| compound | symmetry | system | functional | remark | formation energy [eV] |
|---|---|---|---|---|---|
| Ca<sub>2</sub>InGaN<sub>2</sub> | No. 99 | neutral missing gallium atom (V<sub>Ga</sub>), 24-atom cell, from the pure elements | PET-MAD-S 1.6 (machine-learned potential) | - | 2.46 |
| NbMoN<sub>2</sub> | No. 51 | neutral nitrogen self-interstitial (N<sub>i</sub>), 32-atom cell, from the pure elements | r2SCAN meta-GGA | - | 2.57 |
| Mg<sub>2</sub>Zn<sub>3</sub>Se<sub>4</sub>Te | No. 160 | neutral missing magnesium atom (V<sub>Mg</sub>) (next to 1 Se and 3 Te), 40-atom cell, from the pure elements | GGA-PBEsol | doubtful | 2.70 |
| Sc<sub>8</sub>Ta | No. 139 | neutral missing scandium atom (V<sub>Sc</sub>) (next to 11 Sc and 1 Ta), 27-atom cell, Ta-rich | r²SCAN+SOC | doubtful: it includes the strain energy of another functional's geometry | 1.95 |
| GeNO<sub>2</sub> | No. 6 | neutral missing germanium atom (V<sub>Ge</sub>) (site 1 of 2), 32-atom cell, from the pure elements | rVV10 | - | 10.42 |
| Ti<sub>2</sub>Cu<sub>3</sub>Al<sub>3</sub> | No. 47 | neutral missing aluminum atom (V<sub>Al</sub>) (site 2 of 3), 32-atom cell, from the pure elements | r²SCAN+D3(BJ)-ATM | - | 2.56 |
| Cd<sub>2</sub>HgZnS<sub>4</sub> | No. 115 | neutral missing zinc atom (V<sub>Zn</sub>), 32-atom cell, from the pure elements | r2SCAN meta-GGA | - | 4.44 |
| Pb<sub>2</sub>Cd<sub>6</sub>Se<sub>5</sub>Te<sub>3</sub> | No. 1 | neutral antisite selenium on the lead sublattice (Se<sub>Pb</sub>) (next to 4 Se and 1 Te), 32-atom cell, from the pure elements | GAM | doubtful: it includes the strain energy of another functional's geometry | 1.11 |